Computed values

* Ga3NiY3Si2 (space group P31m), neutral antisite Si on the Ga sublattice (Si_Ga), vs. pure elements, 27 atoms/cell: r²SCAN+rVV10 E_form 0.39 eV